At the one-shot HSE06 on r2SCAN+rVV10 orbitals and geometries level, a T-phase (P42/nmc) HfO2 (101) film with 6 layers of metal ions and vacuum on both sides (indexed on a 3.6 × 3.6 × 5.2 Å cell, bare, doped with 1 Be for Hf and 1 O vacancy per 45 Å² cell, dopants in the second cation layer) (remark: the same calculation in r2SCAN+rVV10 missed its lab check; the doped film is only metastable; the doped film is only metastable with the dopants in the middle) shows a segregation energy from the film's middle (negative if favorable) of -1.706 eV per Be.